DFT results

Formula	System	Functional	Remark	Result
Si(111):H with one H per top Si	etch step I(g) → I (on the site's own Ge), with the surface's Ge-I parted (the first reaction of I• near the Ge-Si back bond of (*Si)GeI3), simulation cell with a 1.15 nm² cross-section parallel to the surface	HSE06-D3(BJ)//r²SCAN+rVV10 with a CCSD(T) cluster correction	not checked against measurements; without the halogen atom's spin-orbit coupling	adsorption energy E_ads prior to reaction, with negative values for exothermic adsorption -0.37 eV; reaction energy ΔEr from the isolated reactants to the product -0.41 eV
OH-functionalized amorphous SiO2 at 4.1 OH/nm²	etch step (*O)3SiF + COF2(g) → (*O)2SiF2 + *OCOF (COF2 breaking the Si-O back bond), cleavage of the 1.63 Å bond of the Si initially coordinated by F at 1.58 Å and O at 1.60, 1.61 and 1.63 Å, cell area 1.45 nm²	HSE06-D3(BJ)//r²SCAN+rVV10	not checked against measurements; one patch of a glass that a learned potential made; one site of one small amorphous model; the reference surface relaxed to a lower form; the surface is metastable, as it has a lower form	adsorption energy ΔE_ads of the unreacted species (more negative = more strongly bound) -0.40 eV; energy of the product state with respect to the non-interacting reactants -1.66 eV